Computed values

- Zr$_{2}$Hf$_{4}$C$_{5}$N (Cm, #8): vdW-DF-C09 (remark: doubtful: it includes the strain energy of another functional's geometry) formation enthalpy -1.30 eV/atom
- Zn$_{2}$MgSi$_{3}$N$_{6}$ (P31m, #157): WC mean atomic volume 10.6 A^3/atom
- Al, (0001) film, about 12 Å thick, with Ge for the outermost Al: PBEsol (remark: doubtful) DOS within ~0.2 eV of E$_{F}$ 0.407 states/eV per atom
- WMoO6 (P4/n), N substituting for O (next to 1 Mo), 1 in 24: LAK calculated largest E$_{g}$ near the Fermi energy 0.697 eV, calculated energy gap between occupied and unoccupied states 0.000 eV
- CuMgSrSb$_{2}$ (P3m1, #156): PBEsol formation enthalpy -0.45 eV/atom
- Cu$_{5}$Ni(010) (C2/m, #12), 3.8 Å thick film: LDA work function 4.98 eV
- MgTa2O6 (P42/mnm), (001) surface, 18.4 Å film: PBEsol surface energy σ 2.25 J m⁻²
- Ba2IrO4 (I4/mmm), neutral O interstitial, 35-atom cell, from the pure elements: PBE (remark: doubtful: it includes the strain energy of another functional's geometry) E$_{form}$ 1.41 eV
- CsAuBr3 perovskite (I4/mmm), neutral Au monovacancy (4-fold site), supercell size: 30 atoms, reference: pure elements: LDA (remark: doubtful) E$_{form}$ 0.25 eV
- Fe$_{2}$LiNaAs$_{2}$ (P4mm, #99), point defect P$_\text{As}$ (site 2 of 2), 1 out of 8: revTPSS (remark: doubtful: it includes the strain energy of another functional's geometry) substitutional energy -0.63 eV
- SnRh(001) (P2$_{1}$3, #198), 10.2 Å thick film: PBEsol DOS within ~0.2 eV of E$_{F}$ 0.523 states/eV per atom
- CaZnF4 (I41/a): PBEsol formation enthalpy -3.10 eV/atom
- cubic silver oxide(111), 5.4 Å thick film: PBE+D3(BJ) (remark: doubtful: it includes the strain energy of another functional's geometry) surface energy σ 0.75 J m⁻²
- Al$_{2}$SeS (P$\bar{6}$m2, #187), point defect N$_\text{S}$, 1 out of 8: PBE+D3(BJ) (remark: doubtful: the moment doesn't fit the electron count, so bands are partly filled on this k-mesh) M$_{tot}$ per cell 0.557 μ_B, highest spin magnetic moment among all atomic sites 0.076 μ_B
- WTa (Cmmm, #65): PBE DOS within ~0.2 eV of E$_{F}$ 0.717 states/eV per atom, mean magnitude of the group velocity on the Fermi surface 6.565 10⁵ m/s
- PdNiGe2 (Pmn21): MACE-MPA-0 (machine-learned potential) bulk modulus 119 GPa
- ZrHfN$_{2}$(010) (C2/m, #12), 8.1 Å thick film: PBE avg. NN distance r$_{NN}$ 2.176 Å, separation of the film's two opposite outermost atomic planes 6.270 Å, minimum interatomic distance 2.132 Å
- PtSeTe (Cm, #8), point defect Br$_\text{Te}$ (site 1 of 3), 1 out of 9: PBEsol lattice parameter along the a axis 12.09 Å, unit cell dimension b 3.892 Å, c-axis lattice parameter 8.506 Å, average distance from the impurity site to the 3 nearest atoms 2.691 Å, relative change in volume per atom 0.163 %
- Zn$_{2}$CuIrLu$_{4}$(10$\bar{1}$0) (R$\bar{3}$m, #166), 4.1 Å thick film: PBEsol work function 3.24 eV
- TiHfSrBaO$_{6}$ (Pmmm, #47): PBEsol mean atomic volume 13.1 A^3/atom
- CuAgCo(11$\bar{2}$0) (P3m1, #156), 6.6 Å thick film: PBEsol (remark: not the ground state) avg. NN distance r$_{NN}$ 2.442 Å, separation of the film's two opposite outermost atomic planes 5.717 Å, minimum interatomic distance 2.224 Å
- Ga$_{4}$NP$_{3}$ (P$\bar{4}$m2, #115), neutral point defect P$_\text{i}$, 32 atoms per supercell: r2SCAN+D4 M$_{tot}$ per cell 1 μ_B, highest spin magnetic moment among all atomic sites 0.100 μ_B
- SnCs$_{2}$Br$_{3}$I$_{3}$ (Fmm2, #42): PBEsol mean atomic volume 39.5 A^3/atom
- Zn$_{3}$SSe$_{2}$ (R3, #146): r²SCAN formation enthalpy -0.88 eV/atom